Q: What does ωB97M-V/SMD//B3LYP-D4 with no outer waters give for [Au(C<sub>2</sub>H<sub>3</sub>N<sub>3</sub>)(H<sub>2</sub>O)]⁺ in aqueous solution (linear, singlet, ligand bound by 1 ring N, protonated at ring N; ligand, in any protonation state: 1,2,4-triazole)?
A: The energy of the highest occupied molecular orbital is -10.183 eV, the lowest unoccupied MO energy (orbital may be spatially diffuse) is 0.635 eV, the continuum-model energy of solvation is -269.9 kJ mol⁻¹ and the μ (center-of-mass origin) is 5.30 D.

Q: What does ωB97M-V//ωB97X-D3(BJ) give for the gas-phase dissociative ionization e⁻ + Ta(NtBu)Br2 → TaBr2 + NtBu⁺ (rearranged) + 2 e⁻ (remark: not checked against measurements; a ground state's spin is unsure)?
A: The E<sub>th</sub> (thermochemical, 0 K) is 12.17 eV.

Task: estimate the r2SCAN-D4//PBE0-D3(BJ) result for the gas-phase reaction Ga(dmap)3 + H2O → Ga(OH)(dmap)2 + Hdmap (dmap: 1-dimethylamino-2-propoxo) (remark: not checked against measurements; the barrier from the reactants' complex may be much higher).
Answer: single-step enthalpy of the transition state relative to separated reactants at 298 K -1.0 kJ mol⁻¹

Task: estimate the rev-vdW-DF2//r2SCAN+rVV10 result for Mo(CO)6 adsorbed on a full inhibitor layer of CF3COOH (bound by CF3COOH → C2OF3* + O* + ½ H2; 3.4 per nm²), less one molecule per cell, on bare W(110) (1.48 nm² cell) (remark: not checked against measurements; the adsorbed precursor has a lower state, perhaps behind a barrier).
Answer: E<sub>ads</sub> of the molecule (negative = bound) -1.03 eV

Task: estimate the r2SCAN molecular dynamics result for the recoil ejection of SiCl3 from the surface of clean Si(100)-p(2×2) buckled-dimer surface after addition of 6.8 HCl per nm² (SiCl<sub>3</sub> with 1 Si-Si bond to the surface given 4.343 eV of translational energy straight out along the normal, its Si starting 1.03 Å under the highest atom, single run in a 1.18 nm² cell at 0 K).
Answer: magnetic moment enclosed by the atom-centred spheres of the SiCl<sub>3</sub> at a simulation time of 22.79 fs 0.00 μB, magnetic moment enclosed by the atom-centred spheres of the SiCl<sub>3</sub> at a simulation time of 44.79 fs 0.00 μB, magnetic moment enclosed by the atom-centred spheres of the SiCl<sub>3</sub> at a simulation time of 73.39 fs 0.00 μB, magnetic moment enclosed by the atom-centred spheres of the SiCl<sub>3</sub> at a simulation time of 112.99 fs 0.00 μB and magnetic moment enclosed by the atom-centred spheres of the SiCl<sub>3</sub> at a simulation time of 200.99 fs 0.52 μB

Q: What does DD-r2SCAN give for the point defect Cu<sub>i</sub> in monoclinic HfO<sub>2</sub> (charge-state-specific ground-state geometry) (remark: not checked against measurements)?
A: The ΔV<sub>rel</sub> (q = -1, E<sub>F</sub> = E<sub>V</sub>) is 12.5 Å^3, the relaxation volume in charge state -1 with the Fermi level at the conduction band minimum is 11.3 Å^3, the strain derivative of the defect formation energy, dE_f/dε, for biaxial tension in the (001) plane, q = -1, E<sub>F</sub> at the VBM is -199 meV/% and the first derivative of the defect formation energy with respect to tensile strain, [100] uniaxial stress, q = -1, Fermi level pinned at the top of the valence band is -150 meV/%.

Task: estimate the r2SCAN meta-GGA result for a Ga atom (bonded to 4 O at 1.82 to 2.02 Å) in amorphous InGaZnO4 of low density (4.75 g/cm³) (defect-free, quenched sample 2) (remark: such values missed their lab check; a learned potential made the glass).
Answer: ⁷¹Ga QCC (C_Q) 27.5 MHz and η (EFG) 0.38

Task: estimate the transition-state theory on r2SCAN+rVV10 result for the reaction Ru(tmm)(CO)3 → C7H5O3Ru* + H* (by C-H scission; Ru(tmm)(CO)3 = tricarbonyl(trimethylenemethane)ruthenium) on clean (110) surface of molybdenum (surface cell area 1.12 nm², p = 10 Pa) (remark: this method missed its lab check on sticking probabilities; with estimated vibrations).
Answer: lg(k<sub>rev</sub>/s⁻¹), T = 250 °C 4.5 and log10 of the reaction probability per impingement at T = 250 °C 0.0